DFT (PBE) gives Pb2ZrTiO6 (Pmm2) (-1% uniaxial strain along [001]) a longest Pb–neighbour distance in the first coordination sphere of 2.565 Å and a mean transverse normal strain of 0.254 %.